Simulation summary

rock-salt tin monotelluride; r2SCAN+rVV10; energy of formation: -0.28 eV/atom; vs observed: formation enthalpy = -60.7 kJ/mol (298 K)
Ga2SnTe4 (I422); r2SCAN+rVV10; volume: 30.9 Å³/atom